Simulation summary

crystal & symmetry & case & theory & ballistic conductance per area (across the (001) plane) [×10¹⁵ S/m²] & ballistic conductance per area (across the (100) plane) [×10¹⁵ S/m²] & ballistic conductance per area (across the (110) plane) [×10¹⁵ S/m²] & ballistic conductance per area (across the (101) plane) [×10¹⁵ S/m²] & ballistic conductance per area (across the (111) plane) [×10¹⁵ S/m²] \\
\hline
lanthanum nickel germanide LaNi$_{2}$Ge$_{2}$ & I4/mmm, no. 139 & structure optimized with r2SCAN & PBEsol & 0.690 & 0.617 & 0.603 & 0.673 & 0.642 \\